We ran DFT (LDA) on the V_Se^0 defect in ordered GaTe0.5Se0.5 [R3m] (28-atom supercell, elemental reference states) (remark: doubtful: it includes the strain energy of another functional's geometry) and found that its formation energy is 3.30 eV.